r2SCAN, of the electrons alone, at long wavelengths gives CdBrF (P4/nmm) a birefringence of 0.241 and a refractive index of 2.023.
r2SCAN, of the electrons alone, at long wavelengths gives Cs3LiAg2Te3 (Amm2) a birefringence of 0.434 and a refractive index of 2.278.